Computed values

crystal & case & theory & Si-C distance (center to ligand) [Å] & Si-O distance [Å] & C-Si-O angle [degrees] \\
\hline
gaseous SiPh(OMe)⁺ & doublet, cation of: methoxo(phenyl)silicon & ωB97X-D3(BJ) & 1.810 & 1.572 & 117 \\